Computed values

HSE06 gives the (010) face of NaGe3P3 (space group Pmc2_1, #26) (outermost layer NaP, subsurface Ge, from the bulk band edges) an electron affinity of 3.07 eV.